Q: What does r2SCAN molecular dynamics give for a recoiling N atom in Si3N4 (β-Si3N4 structure, on a threefold axis, bonded to 3 Si, 182-atom cell at 0 K, kicked about 3° off [-1010], 50° from pointing at a bonded neighbour, on a line that passes 1.3 Å from the Si atom 1.1 Å ahead, one trajectory after a recoil of 14.3 eV)?
A: The number of N lattice sites left unoccupied is 0.00, the number of Si lattice sites left unoccupied is 0.00, the final N_int + N_off-site + N_antisite is 1, the number of replacement atoms (excluding antisites) is 0.00 and the final displacement of the primary knock-on atom is 1.4 Å.